Simulation summary

Formula & Symmetry & Theory & Cell length a [angstrom] & Cell parameter along the b axis [angstrom] & Lattice parameter c [angstrom] & Crystal density [g cm⁻³] & Mean nearest-neighbour (NN) spacing [angstrom] & Average distance from Y to its 7 nearest neighbors [angstrom] \\
\hline
CaYPt$_2$ & No. 5 & r2SCAN & 3.863 & 10.64 & 4.355 & 9.633 & 2.870 & 2.992 \\